DFT results

formula  symmetry  system  functional  substitution energy [eV]
AlB2LuO6  R-3  N dopant on an O site, substitution level 1/24  r2SCAN+D3(BJ)  5.12